First-principles data

When the W-doped Σ13 (431)[1̄11] symmetric tilt GB in fcc Cu (Cu-site substitution, solute areal density 3.07 nm⁻²) is calculated with r2SCAN + Landauer transport (remark: this method missed its lab check on pure metals' clean boundaries; may not be converged), the additional specific resistance due to the solute is 0.836 fΩ m², the resistance-area product is 0.978 fΩ m², the mean electron reflection probability is 53.1 % and the conductance per area from the Landauer formula is 0.5426 ×10¹⁵ S/m².